Computed values

compound & case & functional & remark & C_Q(¹⁷O) [MHz] & EFG tensor asymmetry \\
\hline
amorphous form of InGaZnO4 & O atom (bonded to 2 In, 1 Ga and 1 Zn; 3.69 Å from the defect) at an O vacancy holding one H (charge -1; as H on metal; the missing O was bonded to 1 In, 1 Ga and 1 Zn; nearest metals Ga at 1.4 Å, In at 1.7 Å, Zn at 2.2 Å, Zn at 3.3 Å and In at 3.5 Å) & r2SCAN meta-GGA & such values missed their lab check; a learned potential made the glass; metals trap two of the electrons, and in HSE06 such forms are almost never as stable as charge +1 & -2.49 & 0.69 \\